According to DFT-r2SCAN, Cs4Re6S13 in C2/c has a r²SCAN energy gap without spin-orbit interaction of 1.59 eV.
At the DFT-HSE06 level, YTaIr2Sb2 in Pmn21 shows a calculated minimum direct band gap of 1.74 eV, a calculated fundamental gap including spin–orbit effects of 1.25 eV and a calculated lowest direct bandgap including spin-orbit interaction of 1.58 eV.
At the DFT-r2SCAN level, PdSi2P3 in Imm2 shows a ρλ along the worst axis of 530 ×10⁻¹⁶ Ω m².
According to DFT-r2SCAN, La2YC6 in C2/m has an interband part of Im ε(ω) at a photon energy of 0.5 eV of 20, an interband part of Im ε(ω) at a photon energy of 0.75 eV of 6.6, an interband part of Im ε(ω) at a photon energy of 1 eV of 2.8, an interband part of Im ε(ω) at a photon energy of 1.25 eV of 1.6, an interband part of Im ε(ω) at a photon energy of 1.5 eV of 1.1 and an interband part of Im ε(ω) at a photon energy of 2 eV of 0.70.